Relaxed structures from a DFT study of the aqueous cleavage of the Si-N bond of Si(NHSiH3)(NH2)2-NHSiH3 (a cluster model of silicon nitride) by HF with H3PO4; 3 further explicit waters, its parts already together

They can include metastable forms and fragments. Learned potentials proposed many of the starting structures.

The reactants' complex (1 F, 22 H, 4 N, 7 O, 1 P and 3 Si atoms, singlet), relaxed in B3LYP-D4 in a continuum of water:
38
pbc="F F F"
N 1 0.602 0.128
Si -0.35 -0.059 1.128
N -1.064 -1.232 -0.045
N 0.187 -0.968 2.439
Si 0.596 -0.49 4.069
N -1.36 1.225 1.496
Si -2.556 1.417 2.747
F 0.281 1.976 -2.056
O 1.02 -1.463 -3.626
P 2.375 -0.797 -3.015
O 2.201 0.769 -3.244
O 2.306 -1.126 -1.542
O 3.565 -1.241 -3.796
O 0.85 -3.173 -0.59
O -1.342 3.37 -0.501
O -1.277 -0.122 -2.571
H 1.672 1.129 0.701
H 0.677 1.254 -0.64
H -1.963 -1.606 0.283
H -1.232 -0.803 -1.002
H 0.374 -1.954 2.233
H -0.23 -1.231 5.052
H 0.333 0.962 4.177
H 2.027 -0.767 4.345
H -1.35 2.004 0.808
H -2.257 2.607 3.58
H -2.532 0.2 3.591
H -3.905 1.586 2.154
H -0.422 -2.056 -0.211
H 0.999 -1.47 -4.598
H 1.436 1.228 -2.774
H 1.552 -0.129 -0.406
H 1.474 -2.497 -0.964
H 1.297 -3.532 0.192
H -0.764 2.914 -1.162
H -2.213 3.422 -0.921
H -0.795 0.73 -2.433
H -0.611 -0.679 -3.022

The products' complex (1 F, 22 H, 4 N, 7 O, 1 P and 3 Si atoms, singlet), relaxed in B3LYP-D4 in a continuum of water:
38
pbc="F F F"
N -0.574 0.094 -1.563
Si 1.081 -0.895 -1.618
N 2.003 0.721 -1.616
N 0.689 -1.618 -3.117
Si 1.678 -2.706 -4.045
N -3.884 1.652 1.928
Si -4.162 0.13 1.1
F 2.6 -1.666 -1.579
O -0.596 -0.245 1.949
P -0.293 1.334 1.962
O -1.407 1.866 2.957
O 1.05 1.593 2.608
O -0.475 1.883 0.572
O 2.024 -0.269 4.353
O 0.691 -1.449 -0.088
O 3.103 1.114 0.914
H -1.375 -0.532 -1.429
H 3.712 1.866 0.952
H 1.462 1.553 -1.878
H 2.409 0.913 -0.658
H -0.22 -1.413 -3.531
H 1.984 -3.965 -3.32
H 0.901 -3.045 -5.265
H 2.962 -2.091 -4.46
H -4.494 1.81 2.736
H -5.553 -0.014 0.594
H -3.891 -0.962 2.063
H -3.229 0.063 -0.046
H -0.6 0.78 -0.77
H -0.139 -0.719 1.205
H -3.961 2.478 1.328
H -0.761 0.621 -2.423
H 1.646 0.395 3.725
H 1.439 -1.036 4.272
H 2.376 1.33 1.557
H 1.352 -2.036 0.31
H 2.807 0.68 -2.253
H -2.355 1.787 2.577

An intermediate (1 F, 22 H, 4 N, 7 O, 1 P and 3 Si atoms, singlet), relaxed in B3LYP-D4 in a continuum of water:
38
pbc="F F F"
N 1.591 -0.26 0.04
Si 0.135 -1.053 1.078
N -0.782 0.547 0.825
N 1.099 -1.128 2.494
Si 0.602 -1.675 4.065
N -0.068 -2.286 -0.138
Si -1.063 -3.709 0.096
F -1.244 -1.633 1.919
O -1.204 0.517 -4.354
P -0.803 0.237 -2.945
O -1.117 -1.301 -2.63
O 0.623 0.551 -2.54
O -1.796 0.957 -1.898
O -1.509 3.582 -1.8
O 1.17 2.623 0.958
O 1.157 3.041 -1.737
H 1.969 0.588 0.478
H 2.378 -0.91 -0.064
H -0.165 1.382 0.94
H -1.552 0.637 1.494
H 1.227 2.891 0.008
H 0.149 -3.088 4.069
H -0.486 -0.846 4.642
H 1.791 -1.563 4.948
H -1.8 4.041 -2.603
H -0.779 -4.429 1.361
H -2.501 -3.365 0.044
H -0.75 -4.617 -1.036
H -1.206 0.637 -0.12
H 1.293 0.011 -0.921
H 2.075 -0.84 2.434
H 0.967 3.434 1.446
H -0.521 3.578 -1.841
H -1.74 1.962 -1.902
H 0.755 -2.476 -0.714
H 1.029 2.118 -2.096
H 1.867 3.445 -2.258
H -0.792 -1.599 -1.741

An intermediate (1 F, 22 H, 4 N, 7 O, 1 P and 3 Si atoms, singlet), relaxed in B3LYP-D4 in a continuum of water:
38
pbc="F F F"
N -1.174 -0.91 -0.132
Si 0.736 -0.771 -0.535
N 0.211 -0.266 -2.382
N 0.855 -2.491 -0.987
Si 2.213 -3.277 -1.676
N 0.586 1.151 -0.125
Si 2.104 2.09 0.077
F 2.353 -0.485 -1.007
O 0.401 0.236 3.352
P -1.108 0.745 3.298
O -2.011 -0.588 3.492
O -1.327 1.696 4.426
O -1.42 1.185 1.886
O -1.482 2.111 -1.999
O 1.106 -0.967 1.163
O -3.176 2.212 0.137
H -1.38 -1.827 0.276
H -1.455 -0.217 0.584
H -0.208 -1.071 -2.855
H -0.447 0.523 -2.469
H 0.057 -3.097 -0.808
H 2.628 -2.701 -2.987
H 3.429 -3.264 -0.814
H 1.851 -4.702 -1.908
H -0.006 1.63 -0.829
H 1.706 3.404 0.635
H 2.719 2.284 -1.25
H 3 1.402 1.022
H -2.608 1.831 0.854
H 0.689 -0.248 2.508
H 0.011 1.245 0.736
H -1.813 -0.799 -0.924
H -1.406 3.001 -2.372
H -2.146 2.181 -1.265
H -3.926 1.604 0.056
H 1.371 -1.878 1.354
H 1.043 -0.019 -2.924
H -1.974 -0.955 4.391

An intermediate (1 F, 22 H, 4 N, 7 O, 1 P and 3 Si atoms, singlet), relaxed in B3LYP-D4 in a continuum of water:
38
pbc="F F F"
N -0.871 -1.153 0.695
Si 0.134 -0.629 -0.907
N 0.862 0.016 -2.622
N 0.927 -2.221 -1.035
Si 0.491 -3.504 -2.087
N 1.466 0.156 0.036
Si 3.127 -0.342 -0.033
F -1.217 -1.16 -1.826
O -0.618 2.723 1.039
P -1.706 2.523 2.068
O -1.649 3.726 3.14
O -1.405 1.193 2.895
O -3.128 2.464 1.601
O -3.423 1.05 -0.697
O -0.8 1.006 -0.865
O 1.051 0.301 2.85
H -1.656 -1.757 0.437
H -0.284 -1.695 1.334
H 0.968 1.034 -2.637
H 1.782 -0.384 -2.82
H 1.474 -2.525 -0.231
H 0.428 -3.039 -3.499
H 1.526 -4.57 -1.993
H -0.82 -4.156 -1.796
H 1.214 0.211 1.872
H 3.329 -1.63 0.675
H 3.935 0.7 0.652
H 3.668 -0.499 -1.412
H -0.434 0.915 2.93
H -0.643 1.682 -0.117
H 1.406 1.176 0.055
H -1.259 -0.381 1.246
H -3.407 1.594 0.135
H -3.882 1.595 -1.354
H 1.714 0.936 3.16
H -1.802 0.953 -0.945
H 0.258 -0.227 -3.412
H -0.756 3.921 3.47
